Task: estimate the LAK on r²SCAN geometries result for a Ga atom (bonded to 4 O; 3.62 Å from the defect) at an O vacancy (charge 0; the missing O was bonded to 2 Ga and 1 Zn; nearest metals Ga at 1.5 Å, Ga at 1.7 Å, Zn at 2.6 Å, Zn at 3.2 Å and Ga at 3.6 Å) in amorphous Ga-Zn oxide (Ga:Zn = 2:1) (remark: such values missed their lab check; a learned potential made the glass).
Answer: ⁷¹Ga quadrupolar coupling constant C_Q -6.7 MHz

Q: What does HSE06 on r²SCAN geometries give for a Ga atom (bonded to 5 O; 3.49 Å from the defect) at an O vacancy holding one H (charge +1; as H on metal; the missing O was bonded to 2 In and 1 Ga; nearest metals Ga at 1.7 Å, In at 2.1 Å, In at 2.3 Å, Ga at 3.4 Å and Ga at 3.5 Å) in In-Ga-O in the amorphous phase (In:Ga at. ratio 1:2) (remark: such values missed their lab check; a learned potential made the glass)?
A: The ⁷¹Ga quadrupolar coupling constant C_Q is 25.2 MHz.

Q: What does HSE06 on r²SCAN geometries give for a Ga atom (bonded to 4 O at 1.85 to 1.87 Å) in In-Ga-O in the amorphous phase (In:Ga at. ratio 1:5) (sample 3, generated by quenching, no defect introduced) (remark: such values missed their lab check; a learned potential made the glass)?
A: The ⁷¹Ga quadrupolar coupling constant C_Q is 25.4 MHz.

Q: What does r2SCAN give for a Ga atom (bonded to 5 O; to 4 O without the defect; 2.54 Å from the defect) (the lower in coupling of 2 such) at interstitial H (charge -1; as a hydroxyl; nearest metals Ga at 2.4 Å, Zn at 2.4 Å, Ga at 2.5 Å, Ga at 2.5 Å and In at 2.8 Å) in amorphous 1:4:1 indium-gallium-zinc oxide (remark: such values missed their lab check; a learned potential made the glass; metals trap two of the electrons, and in HSE06 such forms are almost never as stable as charge +1)?
A: The ⁷¹Ga quadrupolar coupling constant C_Q is -14.8 MHz and the EFG asymmetry parameter η is 0.72.

Task: estimate the r2SCAN result for a Ga atom (bonded to 5 O; 3.61 Å from the defect) at an O vacancy (charge 0; the missing O was bonded to 1 In and 3 Ga; nearest metals Ga at 1.4 Å, In at 2.0 Å, Ga at 2.3 Å, Ga at 2.6 Å and Ga at 3.5 Å) in amorphous 1:2:1 indium-gallium-zinc oxide (remark: such values missed their lab check; a learned potential made the glass).
Answer: ⁷¹Ga quadrupolar coupling constant C_Q 6.9 MHz and EFG asymmetry parameter η 0.69

Task: estimate the HSE06 on r²SCAN geometries result for a Ga atom (bonded to 6 O at 1.89 to 2.25 Å) in am-Ga₂O₃ (sample 7, generated by quenching, no defect introduced) (remark: such values missed their lab check; a learned potential made the glass).
Answer: ⁷¹Ga quadrupolar coupling constant C_Q -17.8 MHz

Q: What does LAK on r²SCAN geometries give for a Ga atom (bonded to 4 O; 3.44 Å from the defect) at interstitial H (charge -1; as H on metal; nearest metals Zn at 1.6 Å, Zn at 1.7 Å, Zn at 2.8 Å, Zn at 3.1 Å and Zn at 3.2 Å) in Ga-Zn-O in the amorphous phase (Ga:Zn at. ratio 1:5) (remark: such values missed their lab check; a learned potential made the glass; usually not the lowest form at this charge; includes a lasting rearrangement of the glass)?
A: The ⁷¹Ga quadrupolar coupling constant C_Q is -16.9 MHz.

Task: estimate the r2SCAN result for a Ga atom (bonded to 4 O; 2.53 Å from the defect) at interstitial H (charge +1; as a hydroxyl; nearest metals Ga at 2.5 Å, Ga at 2.6 Å, Ga at 2.6 Å, Ga at 2.7 Å and Ga at 3.3 Å) in Ga-Zn-O in the amorphous phase (Ga:Zn at. ratio 5:1) (remark: such values missed their lab check; a learned potential made the glass; includes a lasting rearrangement of the glass).
Answer: ⁷¹Ga quadrupolar coupling constant C_Q 29.5 MHz and EFG asymmetry parameter η 0.40

Q: What does HSE06 on r²SCAN geometries give for a Ga atom (bonded to 4 O; 3.19 Å from the defect) at interstitial H (charge -1; as H on metal; nearest metals Zn at 1.7 Å, Ga at 1.8 Å, Zn at 3.1 Å, Zn at 3.2 Å and Ga at 3.2 Å) in Ga-Zn-O in the amorphous phase (Ga:Zn at. ratio 1:1) (remark: such values missed their lab check; a learned potential made the glass; usually not the lowest form at this charge)?
A: The ⁷¹Ga quadrupolar coupling constant C_Q is 17.7 MHz.

Task: estimate the HSE06 on r²SCAN geometries result for a Ga atom (bonded to 4 O at 1.84 to 1.90 Å) (the higher in coupling of 2 such) in amorphous 2:3:1 indium-gallium-zinc oxide (sample 6, generated by quenching, no defect introduced) (remark: such values missed their lab check; a learned potential made the glass).
Answer: ⁷¹Ga quadrupolar coupling constant C_Q 14.3 MHz

Q: What does LAK on r²SCAN geometries give for a Ga atom (neighbours O at 1.95, 1.98, 1.99, 1.99 and 2.01 Å; H at 1.75 Å; nearest metal In at 2.97 Å; 1.75 Å from the defect) at an O vacancy holding one H (charge -1; as H on metal; the missing O was bonded to 2 In and 1 Ga; nearest metals Ga at 1.5 Å, In at 2.0 Å, In at 2.6 Å, In at 3.2 Å and Ga at 3.2 Å) in In-Ga-O in the amorphous phase (In:Ga at. ratio 2:1) (remark: such values missed their lab check; a learned potential made the glass; it may ionize in a larger cell; metals trap two of the electrons, and in HSE06 such forms are almost never as stable as charge +1)?
A: The ⁷¹Ga quadrupolar coupling constant C_Q is 7.9 MHz and the EFG asymmetry parameter η is 0.54.

Q: What does LAK on r²SCAN geometries give for a Ga atom (bonded to 4 O; 3.36 Å from the defect) at interstitial H (charge -1; as a hydroxyl; nearest metals In at 2.6 Å, In at 2.6 Å, Ga at 2.7 Å, In at 2.7 Å and Ga at 3.0 Å) in amorphous 3:2:1 indium-gallium-zinc oxide (remark: such values missed their lab check; a learned potential made the glass; it may ionize in a larger cell; metals trap two of the electrons, and in HSE06 such forms are almost never as stable as charge +1)?
A: The ⁷¹Ga quadrupolar coupling constant C_Q is 22.3 MHz.